{"compound": "the aqueous cleavage of the Si-Si bond of Si(OH)F-Si on an edge of a ten-atom cage cut from silicon and capped with H, as on a (100) face (a cluster model of silicon) by HF", "system": "3 further explicit waters, etchant at 1 mol/L, associative path", "method": "r²SCAN-D4/SMD//B3LYP-D4", "remark": "this method missed its lab check; in ωB97M-V/SMD it lies below a neighboring minimum, so is no barrier from that side", "Gibbs free energy of TS3 (2 H transfers) relative to the separated reactants at 25 °C [kJ mol⁻¹]": 26.7}
{"compound": "the aqueous cleavage of the Ge-O bond of Ge(OH)2F-OGe(OH)3 (a cluster model of GeO2) by HF2⁻", "system": "3 further explicit waters, etchant at 1 mol/L, associative path", "method": "ωB97M-V/SMD//B3LYP-D4", "remark": "this method missed its lab check; in ωB97M-V/SMD it lies below a neighboring minimum, so is no barrier from that side", "free energy of the H-transfer transition state TS3 relative to the isolated reactants at 25 °C [kJ mol⁻¹]": -20.6}
{"compound": "aqueous Y-O scission with HF2⁻ as the etching species (Y(OH)F(H2O)-OY(OH)2(H2O) cluster for Y2O3)", "system": "3 extra explicit H2O, [etchant] = 1 M, incoming ligand coordinates to the metal first", "method": "PBE0-D3(BJ)/SMD//B3LYP-D4", "remark": "this method missed its lab check; no saddle was found, so a constrained structure stands in for it; includes the metal's uptake of water; the metal may hold too few waters; forms with a further bridge, which can be much lower, were left out", "Gibbs free energy of TS3 (Y-O bond cleavage) relative to the separated reactants at 25 °C [kJ mol⁻¹]": -79.1}
{"compound": "HF attack on a Ga(OH)2(H2O)-PH2 cluster representing GaP with Ga–P bond rupture in aqueous medium", "system": "1 further explicit water, etchant at 1 mol/L, a path on which the metal first binds the new group", "method": "r²SCAN-D4/SMD//B3LYP-D4", "remark": "this method missed its lab check; in ωB97M-V/SMD it lies below a neighboring minimum, so is no barrier from that side; includes the metal's uptake of water; the metal may hold too few waters", "Gibbs free energy of TS3 (Ga-P bond cleavage) relative to the separated reactants at 25 °C [kJ mol⁻¹]": -15.8}
{"compound": "oxidation of the Ge–Si bond in GeH2(SiH3)-SiH3 (a cluster model of SiGe) by aqueous H2O2 in the presence of F⁻", "system": "extra explicit H2O: 3, etchant: 1 M and preassociated, oxidation: multistep", "method": "r²SCAN-D4/SMD//B3LYP-D4", "remark": "this method missed its lab check; no saddle was found, so a constrained structure stands in for it", "free energy of the Si–O bond-forming transition state TS3 relative to the isolated reactants at 25 °C [kJ mol⁻¹]": 64.6}
{"compound": "the aqueous cleavage of the Si-C bond of Si(OH)3-C(SiH3)3 (a cluster model of SiC or SiCO) by HF2⁻", "system": "3 further explicit waters, etchant at 1 mol/L, associative path", "method": "LC-ωPBE-D3(BJ)/SMD//B3LYP-D4", "remark": "this method missed its lab check; in ωB97M-V/SMD it lies below a neighboring minimum, so is no barrier from that side", "Gibbs free energy of TS3 (3 H transfers) relative to the separated reactants at 25 °C [kJ mol⁻¹]": 67.9}
{"compound": "the aqueous cleavage of the W-O bond of WO2(OH)-OWO2OH (a cluster model of WO3) by HCl", "system": "3 further explicit waters, etchant at 1 mol/L, its parts already together, a path on which the metal first binds the new group", "method": "PBE0-D3(BJ)/SMD//B3LYP-D4", "remark": "this method missed its lab check; no saddle was found, so a constrained structure stands in for it; in ωB97M-V/SMD it lies below a neighboring minimum, so is no barrier from that side; includes the metal's uptake of water; the metal may hold too few waters; forms with a further bridge, which can be much lower, were left out", "Gibbs free energy of TS3 (W-O bond cleavage) relative to the separated reactants at 25 °C [kJ mol⁻¹]": 15.2}
{"compound": "H2SO4-assisted Si-O hydrolysis step in aqueous etching of SiO2 (modeled by the Si(OH)2F-OSiH3 cluster)", "system": "reactants plus 3 explicit H2O, preformed etchant complex conc. 1 M, associative mechanism", "method": "LC-ωPBE-D3(BJ)/SMD//B3LYP-D4", "remark": "this method missed its lab check; in ωB97M-V/SMD it lies below a neighboring minimum, so is no barrier from that side", "free energy of the H-transfer transition state TS3 relative to the isolated reactants at 25 °C [kJ mol⁻¹]": 54.5}
{"compound": "aqueous cleavage of the Si-O bond of Si(OH)2-O in the ring Si(OH)2O(Si(OH)2O)3 (a cluster model of SiO2) by HF2⁻", "system": "explicit solvation by 3 further H2O, 1 mol dm⁻³ etchant, by an associative mechanism", "method": "PBE0-D3(BJ)/SMD//B3LYP-D4", "remark": "this method missed its lab check; in ωB97M-V/SMD it lies below a neighboring minimum, so is no barrier from that side", "free energy of the H-transfer transition state TS3 relative to the isolated reactants at 25 °C [kJ mol⁻¹]": 12.4, "Gibbs free energy change at 25 °C on going from the separated reactants to transition state 4 (breaking of the Si-O bond) [kJ mol⁻¹]": 14.2}
{"compound": "Si-N cleavage by F⁻(aq) + NH4⁺(aq) in Si(OH)3-NHSiH3 (SiN cluster model)", "system": "reactants plus 3 explicit H2O, preformed etchant complex conc. 1 M, associative mechanism", "method": "ωB97M-V/C-PCM//B3LYP-D4", "remark": "this method missed its lab check; in ωB97M-V/SMD it lies below a neighboring minimum, so is no barrier from that side", "ΔG(TS3, Si–N cleavage + H transfer) vs. separated reactants at 25 °C [kJ mol⁻¹]": 7.4}
{"compound": "the aqueous oxidation of the Ge-Ge bond of GeF3-GeH3 (a cluster model of germanium) by H2O2", "system": "3 further explicit waters, etchant at 1 mol/L, multistep oxidation", "method": "r²SCAN-D4/SMD//B3LYP-D4", "remark": "this method missed its lab check; no saddle was found, so a constrained structure stands in for it", "ΔG(TS3, Ge–O cleavage + H transfer) vs. separated reactants at 25 °C [kJ mol⁻¹]": 53.5}
{"compound": "Si(OH)3-NHSiH3 + N(CH3)4⁺/OH⁻ reaction in water (Si–N cleavage, silicon nitride cluster model)", "system": "reactants plus 3 explicit H2O, preformed etchant complex conc. 1 M, associative mechanism", "method": "PBE0-D3(BJ)/SMD//B3LYP-D4", "remark": "this method missed its lab check; in ωB97M-V/SMD it lies below a neighboring minimum, so is no barrier from that side", "ΔG(TS3, Si–N cleavage + H transfer) vs. separated reactants at 25 °C [kJ mol⁻¹]": 29.4}